First-principles data

half-Heusler TaPtGa by LDA -> volume per atom 17.5 Å³/atom